{"compound": "Si2N2O", "space_group": "Cmc21", "system": "B on Si's site next to B on Si's site, charge -1, spin 1/2, about C1 symmetry, nucleus: B with 1 O at 1.47 Å and 3 N at 1.55 to 1.69 Å, part of the defect, 1.69 Å from the atom with the most spin", "method": "DD-PBE0 on HSE06 geometries", "¹¹B isotropic HFCC [MHz]": -17.1, "A_dip(¹¹B) (A∥ = A_iso + 2A_dip) [MHz]": 2.06, "e²qQ/h for ¹¹B [MHz]": 0.87, "spin density integrated over the atom's Voronoi cell [electrons]": -0.012}
{"compound": "h-BN", "space_group": "P6₃/mmc", "system": "antisite N on the B sublattice neighboring a H interstitial (N_B–Hᵢ), at the measured lattice, charge 0, spin 1/2, about Cs symmetry, nucleus: B with 3 N at 1.44 to 1.45 Å, 3.06 Å from the atom with the most spin, mean of 2 alike", "method": "PBEsol on HSE06 geometries", "¹¹B isotropic HFCC [MHz]": -0.12, "A_dip(¹¹B) (A∥ = A_iso + 2A_dip) [MHz]": 0.67, "e²qQ/h for ¹¹B [MHz]": 3.45, "spin density integrated over the atom's Voronoi cell [electrons]": 0.001}
{"compound": "β-SiC", "system": "substitutional Al impurity at the Si site neighboring a substitutional B impurity at the Si site (Al_Si–B_Si), 3C polytype, charge -1, spin 1/2, about Cs symmetry, nucleus: B with 4 C at 1.69 to 1.86 Å, part of the defect, 1.69 Å from the atom with the most spin", "method": "PBEsol on HSE06 geometries", "¹¹B isotropic HFCC [MHz]": -9.68, "A_dip(¹¹B) (A∥ = A_iso + 2A_dip) [MHz]": 2.07, "e²qQ/h for ¹¹B [MHz]": 1.01, "spin density integrated over the atom's Voronoi cell [electrons]": 0.017}